When monoclinic Mo4Mg15O21 [C2/m, monoclinic] is calculated with r2SCAN+U, the largest site-resolved magnetic moment is 1.67 Bohr magnetons and the saturation magnetisation μ_0M_s is 0.00 T.

We ran r2SCAN+rVV10 on monoclinic WCr2Se5 [C2/m, monoclinic] and found that its largest site-resolved magnetic moment is 2.97 Bohr magnetons, its saturation magnetisation μ_0M_s is 0.00 T, its magnitude of the spin polarization at the Fermi level is 0.00 % and its lowest energy among non-FM spin configurations, referenced to FM is -6 meV per magnetic atom.

We ran r²SCAN on tetragonal Nb3O7 [I4/mmm, tetragonal] (remark: the magnetic order is undecided) and found that its largest site-resolved magnetic moment is 0.15 Bohr magnetons, its saturation magnetisation μ_0M_s is 0.03 T and its magnitude of the spin polarization at the Fermi level is 35 %.

When monoclinic Ti2Zr2Fe3Li5O15 [C2/c, monoclinic] is calculated with r²SCAN, the largest site-resolved magnetic moment is 3.58 Bohr magnetons, the saturation magnetisation μ_0M_s is 0.00 T and the lowest energy among non-FM spin configurations, referenced to FM is -355 meV per magnetic atom.

When tetragonal Mn2CuTe2 [P4mm, tetragonal] is calculated with r²SCAN, the largest site-resolved magnetic moment is 4.01 Bohr magnetons, the saturation magnetisation μ_0M_s is 0.00 T, the magnitude of the spin polarization at the Fermi level is 0.00 % and the lowest energy among non-FM spin configurations, referenced to FM is -110 meV per magnetic atom.

When hexagonal CoMn3Sb5 [P63/mmc, hexagonal] is calculated with r2SCAN+rVV10, the largest site-resolved magnetic moment is 4.05 Bohr magnetons, the saturation magnetisation μ_0M_s is 0.76 T, the magnitude of the spin polarization at the Fermi level is 24 % and the lowest energy among non-FM spin configurations, referenced to FM is 15 meV per magnetic atom.

When triclinic WPt2O5 [P1, triclinic] is calculated with r²SCAN (remark: the magnetic order is undecided), the largest site-resolved magnetic moment is 0.33 Bohr magnetons, the saturation magnetisation μ_0M_s is 0.02 T, the magnitude of the spin polarization at the Fermi level is 23 % and the lowest energy among non-FM spin configurations, referenced to FM is 0.0 meV per magnetic atom.

We ran r2SCAN+U on cubic MoLiO2 [Fd-3m, cubic] and found that its largest site-resolved magnetic moment is 1.70 Bohr magnetons, its saturation magnetisation μ_0M_s is 0.00 T and its lowest energy among non-FM spin configurations, referenced to FM is -260 meV per magnetic atom.

We ran r²SCAN on Ba2CuCoN2 [Fmmm] and found that its largest site-resolved magnetic moment is 1.64 Bohr magnetons, its saturation magnetisation μ_0M_s is 0.00 T, its magnitude of the spin polarization at the Fermi level is 0.00 % and its lowest energy among non-FM spin configurations, referenced to FM is -92 meV per magnetic atom.

We ran r²SCAN on rhombohedral Co3WB2 [R-3m, rhombohedral] and found that its largest site-resolved magnetic moment is 0.65 Bohr magnetons, its saturation magnetisation μ_0M_s is 0.00 T, its magnitude of the spin polarization at the Fermi level is 0.00 % and its lowest energy among non-FM spin configurations, referenced to FM is -10 meV per magnetic atom.

When (H3O)FeO(AsF6)2 [Pnma] is calculated with r2SCAN+U+rVV10, the largest site-resolved magnetic moment is 3.69 Bohr magnetons, the saturation magnetisation μ_0M_s is 0.00 T and the lowest energy among non-FM spin configurations, referenced to FM is -204 meV per magnetic atom.

When tetragonal Ga4PdMn [I4/mmm, tetragonal] is calculated with r²SCAN, the largest site-resolved magnetic moment is 2.72 Bohr magnetons, the saturation magnetisation μ_0M_s is 0.00 T, the magnitude of the spin polarization at the Fermi level is 0.00 % and the lowest energy among non-FM spin configurations, referenced to FM is -203 meV per magnetic atom.

We ran r2SCAN+rVV10 on monoclinic OsTm4LaTe4 [Cm, monoclinic] (remark: 4f moments left out; the magnetic order is undecided) and found that its largest site-resolved magnetic moment is 0.06 Bohr magnetons, its saturation magnetisation μ_0M_s is 0.04 T and its magnitude of the spin polarization at the Fermi level is 10 %.

When orthorhombic FeSiO4 [Cmcm, orthorhombic] is calculated with r2SCAN+U, the largest site-resolved magnetic moment is 3.34 Bohr magnetons, the saturation magnetisation μ_0M_s is 0.74 T, the magnitude of the spin polarization at the Fermi level is 93 % and the lowest energy among non-FM spin configurations, referenced to FM is 7 meV per magnetic atom.

We ran r²SCAN on triclinic Re2Mo4TiSe8 [P-1, triclinic] and found that its largest site-resolved magnetic moment is 1.25 Bohr magnetons, its saturation magnetisation μ_0M_s is 0.00 T and its lowest energy among non-FM spin configurations, referenced to FM is -10 meV per magnetic atom.

We ran r2SCAN+U on BaCu2O3 [I41/amd] and found that its largest site-resolved magnetic moment is 0.61 Bohr magnetons, its saturation magnetisation μ_0M_s is 0.00 T and its lowest energy among non-FM spin configurations, referenced to FM is -34.6 meV per magnetic atom.

When monoclinic NiYCaF7 [P21, monoclinic] is calculated with r2SCAN+U, the largest site-resolved magnetic moment is 1.75 Bohr magnetons, the saturation magnetisation μ_0M_s is 0.00 T and the lowest energy among non-FM spin configurations, referenced to FM is -6 meV per magnetic atom.

When rhombohedral Mn5Nb2Ti3 [R-3m, rhombohedral] is calculated with r²SCAN, the largest site-resolved magnetic moment is 2.85 Bohr magnetons, the saturation magnetisation μ_0M_s is 0.26 T and the magnitude of the spin polarization at the Fermi level is 8 %.

When monoclinic CoFeAs2 [P21/m, monoclinic] is calculated with r²SCAN, the largest site-resolved magnetic moment is 1.79 Bohr magnetons, the saturation magnetisation μ_0M_s is 0.00 T, the magnitude of the spin polarization at the Fermi level is 0.00 % and the lowest energy among non-FM spin configurations, referenced to FM is -68 meV per magnetic atom.

We ran r2SCAN+U on NiV2O6 [P-1] (remark: the magnetic order is undecided) and found that its largest site-resolved magnetic moment is 1.67 Bohr magnetons, its saturation magnetisation μ_0M_s is 0.24 T and its lowest energy among non-FM spin configurations, referenced to FM is -1 meV per magnetic atom.

We ran r²SCAN on Ni2Pt7 [P-31m] and found that its largest site-resolved magnetic moment is 1.25 Bohr magnetons, its saturation magnetisation μ_0M_s is 0.00 T, its magnitude of the spin polarization at the Fermi level is 0.00 % and its lowest energy among non-FM spin configurations, referenced to FM is -21 meV per magnetic atom.

When orthorhombic Ti2GeO2 [Cmcm, orthorhombic] is calculated with r²SCAN (remark: the magnetic order is undecided), the largest site-resolved magnetic moment is 0.14 Bohr magnetons, the saturation magnetisation μ_0M_s is 0.01 T, the magnitude of the spin polarization at the Fermi level is 1 % and the lowest energy among non-FM spin configurations, referenced to FM is 1 meV per magnetic atom.

We ran r2SCAN+U+rVV10 on monoclinic CoWO6C [C2/m, monoclinic] (remark: the magnetic order is undecided) and found that its largest site-resolved magnetic moment is 2.41 Bohr magnetons, its saturation magnetisation μ_0M_s is 0.27 T, its magnitude of the spin polarization at the Fermi level is 42 % and its lowest energy among non-FM spin configurations, referenced to FM is 0.0 meV per magnetic atom.

When monoclinic GaFe2K3O6 [P21, monoclinic] is calculated with r²SCAN, the largest site-resolved magnetic moment is 3.58 Bohr magnetons, the saturation magnetisation μ_0M_s is 0.00 T and the lowest energy among non-FM spin configurations, referenced to FM is -396 meV per magnetic atom.